Computed values

At the r2SCAN level, an O atom (bonded to 2 Ga and 1 Zn at 1.81 to 2.02 Å) in a-InGaZnO (In:Ga:Zn = 1:3:2) (non-defective cell, melt-quench realization 7) (remark: such values missed their lab check; a learned potential made the glass) shows a quadrupole coupling C_Q of ¹⁷O of 3.65 MHz and a field-gradient asymmetry η of 0.89.